Calculated properties

Within r2SCAN+rVV10 with HSE06 band edges, YPtSb(110) [F-43m] on Sb2S3(100) [Pnma] is found to have a valence offset (film less substrate) of 1.41 eV and a conduction offset (film less substrate) of 0.26 eV. Within r2SCAN+rVV10, the InTe(111) [Fm-3m]/FeP2(001) [Pnnm] interface (remark: this method failed a lab check: work of separation) is found to have a work of separation of 1.59 J/m². the AuSn(10-11) [P63/mmc]/SrSe(100) [Fm-3m] interface was studied in r2SCAN+rVV10, where its shortest distance across equals 2.70 Å and its interface dipole equals 1.29 eV. Within r2SCAN+rVV10 with HSE06 band edges, YTaO4(010) [P2/c] on BaCu2S2(100) [Pnma] is found to have a valence offset (film less substrate) of -3.66 eV and a conduction offset (film less substrate) of -0.05 eV. monolayer HfNBr stacked on monolayer MoSi2N4 was studied in r2SCAN+rVV10 with HSE06 band edges, where its electron barrier from the lower sheet into the upper equals -0.449 eV. GaN covered by a-Ta0.7Si0.3O2.35 was studied in dielectric-dependent PBE0 (remark: a learned potential made the glass), where its calculated insulator gap equals 6.186 eV. the Rh(111)/ML GaS junction was studied in r2SCAN+rVV10 with HSE06 band edges (remark: this method failed a lab check: a barrier's change between two contacts, against spectra), where its electron barrier equals 1.002 eV and its hole barrier equals 2.273 eV. the AlGa3N4(010) [Cm] [wurtzite (11-20)]/SrSb2O6(10-12) [P-31m] interface was studied in r2SCAN+rVV10, where its work of separation equals 1.84 J/m², its shortest distance across equals 1.83 Å and its interface dipole equals 0.68 eV. TiRh3 on InAlP2(001) was studied in r2SCAN, where its interface energy equals -0.24 J/m². RuO2(100) [P42/mnm]/La2O2Te(103) [I4/mmm] was studied in r2SCAN+rVV10 with HSE06 band edges (remark: this method failed a lab check: a barrier's change between two metals on one substrate), where its electron barrier equals 2.54 eV and its hole barrier equals 0.08 eV. the InSb(110) [F-43m]/AlInAs2(112) [P-4m2] [zincblende (110)] interface was studied in r2SCAN+rVV10, where its work of separation equals 0.66 J/m², its shortest distance across equals 2.66 Å and its interface dipole equals -0.23 eV. Within r2SCAN, crystalline Ir on amorphous Al2O3 with 4.5 O/nm² between them (remark: a learned potential made the glass; this method failed its lab check) is found to have an effective work function of 5.791 eV.